Calculated properties

We ran r2SCAN on the (10-11) surface plane of Fe3Al9Si (P63/mmc, no. 194) (terminated by 2 Al over Fe2Si) and found that its work function φ is 4.34 eV.
When the (10-14) surface plane of CaGaSn (P63/mmc, no. 194) (terminated by Ga over Sn) is calculated with r2SCAN, the work function φ is 4.05 eV.